First-principles data

Q: What does r²SCAN give for Eu<sub>2</sub>O<sub>2</sub>Te in I4/mmm, no. 139?
A: The ⟨q<sub>Bader</sub>⟩(Eu) is 1.87 e, the ⟨q<sub>Bader</sub>⟩(O) is -1.33 e and the ⟨q<sub>Bader</sub>⟩(Te) is -1.07 e.